DFT results

crystal, space group, case, method, remark, result
IrCo3Li4Te8, R-3m, -, PBEsol, -, density of states within about 0.4 eV of the Fermi energy 0.444 states/eV per atom; C11 63.64 GPa; C12 29.78 GPa; C13 28.98 GPa; C33 101.5 GPa; C44 -7.14 GPa
Al6Au5Ag3, Amm2, under 2.5 GPa, PBEsol, doubtful, density of states within about 0.4 eV of the Fermi energy 0.200 states/eV per atom
MgCu2O3, Pmmn, +4.5% shear strain between [100] and [001], r2SCAN, -, density of states within about 0.4 eV of the Fermi energy 0.350 states/eV per atom; total energy per atom referenced to zero strain 4.013 meV atom⁻¹; σ_shear 2.834 GPa
VW3O8, Pm, fixed Ti3VO8 cell, PBEsol, -, density of states within about 0.4 eV of the Fermi energy 0.550 states/eV per atom; electron spin polarization in an energy window around EF 5.36 %; maximum spin magnetic moment on a single atom 1.280 Bohr magnetons
W2NbTa3C3, P3m1, "ordered, space group P3m1, 25% unlike pairs", mBEEF, -, density of states within about 0.4 eV of the Fermi energy 0.340 states/eV per atom
pyrochlore V2Lu2O7, -, under 2 GPa, PBEsol, "doubtful: the average over energy may be far from the value at the Fermi level itself, and can even change the other way", density of states within about 0.4 eV of the Fermi energy 0.478 states/eV per atom
Rh5Hf3, Pbam, -, PBEsol, -, density of states within about 0.4 eV of the Fermi energy 0.463 states/eV per atom; isotropic shear modulus μ (Hill approximation) 73.99 GPa; VRH Young's modulus 199.1 GPa; Poisson's ratio (Voigt–Reuss–Hill average) 0.345; polycrystalline longitudinal sound velocity 4.773 km/s; transverse sound velocity vt of the polycrystalline aggregate 2.319 km/s
LaCu2O4, I41/a, -, HISS, -, density of states within about 0.4 eV of the Fermi energy 0.112 states/eV per atom; electron spin polarization in an energy window around EF 100 %; maximum spin magnetic moment on a single atom 0.530 Bohr magnetons
Ta8Ru3Zn, P4/mmm, at 4 GPa, HISS+SOC, -, density of states within about 0.4 eV of the Fermi energy 0.488 states/eV per atom
InTlHf2Sc4, P4/mmm, ε_biax = +0.75% in the (001) plane, HSE06, -, density of states within about 0.4 eV of the Fermi energy 0.774 states/eV per atom; total energy per atom referenced to zero strain 0.545 meV atom⁻¹; average in-plane stress (tensile positive) 0.500 GPa
PtBaGe, P213, "(001) biaxial strain, ε∥ = -3%, ε⊥ = 0", PBEsol, -, density of states within about 0.4 eV of the Fermi energy 0.283 states/eV per atom; total energy per atom referenced to zero strain 25.53 meV atom⁻¹; average in-plane stress (tensile positive) -5.607 GPa
NiW5Nb6, Immm, -, LDA, -, density of states within about 0.4 eV of the Fermi energy 0.751 states/eV per atom
C2H4Sb4, P21/c, +2% biaxial strain in the (010) plane, r2SCAN, -, density of states within about 0.4 eV of the Fermi energy 0.145 states/eV per atom
Zr3SnSe6Te2, P3m1, under 4.5 GPa, HSE06, -, density of states within about 0.4 eV of the Fermi energy 0.146 states/eV per atom
FeVAs2, Pmc21, udud magnetic order, LDA, -, density of states within about 0.4 eV of the Fermi energy 0.960 states/eV per atom; maximum spin magnetic moment on a single atom 0.743 Bohr magnetons; relative energy ΔE (FM start = 0) 29.16 meV per Fe atom
ordered TiS0.5Se1.5, Pmm2, -, LDA, -, density of states within about 0.4 eV of the Fermi energy 0.595 states/eV per atom